## AlRuBi2O6 [R-3, no. 148]
MACE-MPA-0 (machine-learned potential) results
formation energy: -1.61 eV per atom

## MgZnBaTe3 [Cmcm, no. 63]
optB88-vdW results
remark: doubtful: it includes the strain energy of another functional's geometry
formation energy: -0.94 eV per atom

## Au2Mg2Ba [I4/mmm, no. 139]
AM05 results
formation energy: -0.56 eV per atom

## BeLiP [P6_3/mmc, no. 194]
HSE06 hybrid DFT results
formation energy: -0.05 eV per atom

## VTiGeSi3 [C2, no. 5]
MS2 results
remark: doubtful: it includes the strain energy of another functional's geometry
formation energy: -0.36 eV per atom

## AgIn4AlTe8 [P-42m]
mBEEF results
remark: doubtful: it includes the strain energy of another functional's geometry
formation energy: -0.42 eV per atom

## SnTi2S2Se4 [P3m1, no. 156]
DFT-LDA results
remark: doubtful: it includes the strain energy of another functional's geometry
formation energy: -0.91 eV per atom

## Cd2MgSe3 [P6_3mc, no. 186]
BLYP+SOC results
remark: doubtful: it includes the strain energy of another functional's geometry
formation energy: -0.91 eV per atom

## RbNbSe3 [Cmc21]
BLYP results
remark: doubtful: it includes the strain energy of another functional's geometry
formation energy: -1.05 eV per atom

## AuBiF6 [Fm-3m, no. 225]
WC results
remark: doubtful: it includes the strain energy of another functional's geometry
formation energy: -1.56 eV per atom

## GaIn2NaCl4 [P2/m, no. 10]
MACE-MPA-0 (machine-learned potential) results
formation energy: -1.12 eV per atom

## SiC2P4 [Pn-3m, no. 224]
r²SCAN+SOC results
formation energy: 1.54 eV per atom

## Sc8Si5C [I-4, no. 82]
DFT (PBEsol) results
formation energy: -0.66 eV per atom

## AgYTe2 [P-3m1, no. 164]
r²SCAN+D3(BJ)-ATM results
formation energy: -1.10 eV per atom

## Mg2BeO3 [Cc]
MACE-MPA-0 (machine-learned potential) results
formation energy: -2.72 eV per atom

## ordered Ba0.2Sr0.8O [C2/m, no. 12]
DFT (PBEsol) results
formation energy: -2.78 eV per atom

## AlKRb2F6 [P-3m1, no. 164]
revTPSS results
remark: doubtful: it includes the strain energy of another functional's geometry
formation energy: -3.12 eV per atom

## Mg3CdSSeTe2 [Cm]
HSE06 hybrid DFT results
formation energy: -1.09 eV per atom

## La2Ir2Cu [Immm]
vdW-DF-cx results
remark: doubtful: it includes the strain energy of another functional's geometry
formation energy: -0.51 eV per atom

## Zr2N [I4_1/amd, no. 141]
SevenNet-0 (machine-learned potential) results
formation energy: -1.23 eV per atom

## TiHfO [P3m1, no. 156]
r2SCAN meta-GGA results
formation energy: -1.87 eV per atom

## MoTiTaP3 [R3, no. 146]
HSE06 hybrid DFT results
remark: doubtful: it includes the strain energy of another functional's geometry
formation energy: -1.04 eV per atom

## Ga2AlInTeSe3 [Cm, no. 8]
rVV10 results
formation energy: -0.49 eV per atom

## Pt2Mg2Sr2Si3Ge [C2, no. 5]
rev-vdW-DF2 results
remark: doubtful: it includes the strain energy of another functional's geometry
formation energy: -0.66 eV per atom

## Be2BaSb2 [I4/mmm, no. 139]
MACE-MPA-0 (machine-learned potential) results
formation energy: -0.32 eV per atom

## InCd2Pd9 [P-3m1, no. 164]
PET-MAD-S 1.6 (machine-learned potential) results
formation energy: -0.36 eV per atom

## CrMg2SO8 [Amm2, no. 38]
AM05 results
formation energy: -2.04 eV per atom

## SnMo2S6 [P-3m1, no. 164]
LAK results
remark: doubtful: it includes the strain energy of another functional's geometry
formation energy: -0.52 eV per atom

## Al5IrTi [P4/mmm, no. 123]
HSE06 hybrid DFT results
formation energy: -0.63 eV per atom

## InAl3As4 [P3m1]
SOGGA results
formation energy: -0.28 eV per atom

## ordered K0.5Na1.5Se [P-4m2, no. 115]
HSE06 hybrid DFT results
remark: doubtful: it includes the strain energy of another functional's geometry
formation energy: -1.15 eV per atom

## Al2NP [R3m]
vdW-DF-C09 results
formation energy: -0.80 eV per atom